DFT results

r²SCAN+rVV10 run on MgCp2 adsorbed on α-cristobalite SiO2(101) with 4.9 single silanols per nm², coverage 0.61 per nm², intact (remark: partly dissociated, with a bond stretched by over 18%) finished: net QTAIM charge of the adsorbate = 0.11 e, VL shift upon adsorption = 0.00 eV
r²SCAN molecular dynamics run on Br-passivated 2×1 Si(100) surface with each dimer atom capped by a single Br, one impact of a neutral 15 eV Ar atom, incident along the normal, aimed at a point 0.1 Å from the middle of the widest gap between the top atoms, on a line that passes 1.90 Å from Si 1.2 Å below the top and 0.15 Å from Si 2.5 Å below the top, slab at 0 K, at the moment of the greatest force on the projectile (remark: one trajectory, not a mean) finished: force on the incident particle = 11.3 eV/Å, d(projectile–nearest Si) = 1.89 angstrom, depth of the incident particle beneath the highest host atom (negative when above) = 0.76 angstrom
HSE06 (relaxed in HSE06) run on amorphous InGaZnO4 (quenching rate = 3 K/ps) with one O atom replaced by F, at an O site originally bonded to Zn at 1.97 Å, In at 2.10 Å, In at 2.27 Å, In at 2.45 Å, Fermi level at the conduction band minimum, against ½F2 and ½O2 (remark: a learned potential made the glass; not checked against measurements; one site in one model; includes a lasting rearrangement of the glass) finished: E^f (q = -1) = -0.31 eV
ωB97X-D3(BJ) run on gaseous TaI⁺, quartet, cation of: tantalum monoiodide finished: Hirshfeld partial charge on tantalum = 0.81 e, Hirshfeld partial charge on iodine = 0.19 e, integrated spin density on the Ta atom (Hirshfeld partitioning) = 2.98, integrated spin density on the I atom (Hirshfeld partitioning) = 0.02
CCSD(T)//PBE0-D3(BJ) run on the gas-phase reaction Al(C2H5)I2 → AlHI2 + C2H4 (remark: the same calculation in ωB97M-V missed its lab check on main-group barriers) finished: activation enthalpy of an individual reaction step at 298 K = 149.1 kJ/mol
DFT-HSE06 run on α-Al2O3, Ge at the Al position, charge 0, spin 1/2, about C3 symmetry, nucleus: Al with 6 O at 1.86 to 1.97 Å, 2.75 Å from the atom with the most spin (remark: this charge is never the stable one) finished: ²⁷Al quadrupolar coupling constant = 2.35 MHz, asymmetry parameter η = 0.00, ∫(ρ↑ − ρ↓) dV over the atom's Voronoi cell = -0.001 electrons, N_p↑ − N_p↓ in the atom's PAW sphere = -0.001 electrons
r²SCAN+rVV10//rev-vdW-DF2 run on dissociation AlH* → Al* + H* on Al/Sc-terminated Al3Sc(111) (remark: the same calculation in rev-vdW-DF2 missed its lab check) finished: reaction barrier measured from the adsorbed reactant = 0.41 eV
PBE0-D3(BJ)//ωB97X-D3(BJ) run on unimolecular gas-phase decomposition of (CF3CO)2O to CF3C(O)OCO + CF3, parent molecule: trifluoroacetic anhydride (remark: not checked against measurements) finished: bond strength (BDE, 0 K) = 3.61 eV
detailed balance with unit sticking on rev-vdW-DF2 run on BH2OC(CF3)(CHC(CF3)(O)) adsorbed on Rh(111) (remark: this method missed its lab check on binding energies; a bond is so stretched that an adsorbate may be little more than its pieces; some starts fell apart, so it may be short-lived) finished: base-10 logarithm of the desorption rate constant in s⁻¹ at 200 °C = -8.0, base-10 logarithm of the desorption rate constant in s⁻¹ at 300 °C = -3.3, base-10 logarithm of the desorption rate constant in s⁻¹ at 400 °C = -0.1
ωB97M-V/C-PCM//B3LYP-D4 run on aqueous cleavage of the Si-H bond of Si(OH)-H on an edge of a ten-atom cage cut from silicon and capped with H, as on a (100) face (a cluster model of silicon) by water, 3 further explicit waters, in pure water, associative path (remark: this method missed its lab check; the change with temperature is unreliable) finished: log10 of the per-bond transition state theory rate in s⁻¹ at 80 °C in pure H2O = -6.6, log10 of the per-bond transition state theory rate in s⁻¹ at 160 °C in pure H2O = -4.7
r²SCAN+rVV10 run on wurtzite Al0.67Sc0.33N with Si on 18.8% of the cation sites and compensating vacancies on 6.25% of the cation sites, stress-free, one quasi-random Al20Sc16Si9N48 cell (remark: this method missed its lab check) finished: in-plane optical dielectric constant (perpendicular to c) = 5.08, ε_zz^∞ (z ∥ c) = 5.24
scalar-relativistic Hartree-Fock run on ruthenium–iodine neutral-atom pair in isolation, lowest electronic state found, spin-unrestricted (remark: unlike r2SCAN's) finished: N↑ − N↓ at 0.35 Å separation = 5, N↑ − N↓ at 1.4 Å separation = 3, N↑ − N↓ at 1.5 Å separation = 3
DFT (LDA) run on polar orthorhombic (Pca21) HfO2, clamped to the polar phase's (011) plane at -3% biaxial strain, in its own lowest orientation (remark: not checked against measurements) finished: theoretical energy gap = 4.27 eV
harmonic transition-state theory on optB88-vdW//rev-vdW-DF2 run on reaction RuCp2* → Ru(Cp)* + (Cp)* on Ru(0001) (remark: the same calculation in rev-vdW-DF2 missed its lab check on barriers; the saddle is mainly another motion than the bond's breaking) finished: log10 k_fwd (s⁻¹) at 200 °C = 0.7, log10 k_fwd (s⁻¹) at 300 °C = 2.8, log10 k_fwd (s⁻¹) at 400 °C = 4.3, common logarithm of the rate constant of the back reaction in s⁻¹ per site, at 300 °C and unit coverages = -18.2, log10 of the reactive sticking coefficient at 300 °C = -3.7
HSE06-D3(BJ)//r²SCAN+rVV10 run on otherwise H-covered 4H-SiC(0001), reaction SiH2Cl2(g) → SiHCl2* + H* (dissociative adsorption) at two neighbouring top atoms (bare Si and bare Si), 0.98 nm² cell (remark: not checked against measurements; its electronic state is in doubt) finished: ΔE_rxn from the separated reactants to the product = -3.24 eV
DFT-PBEsol run on fcc Ir, V_Ir-mediated Ge_Ir diffusion, path: the lowest for long-range travel (remark: this method missed its lab check) finished: pressure derivative of the migration barrier, dE_m/dP = 2.5 Å3, rate of change of the diffusion barrier with equibiaxial tensile strain in the (111) plane, lowest value over orientations = -161 meV/%, dE_m/dε for in-plane biaxial strain, (111) plane (ε > 0 in tension, max. over orientations) = -24 meV/%, smallest signed change in migration barrier per unit tensile strain over all orientations, uniaxial stress along [100] = -124 meV/%, largest (most positive) strain coefficient of the migration energy among orientations, under uniaxial tension along [100] = 22 meV/%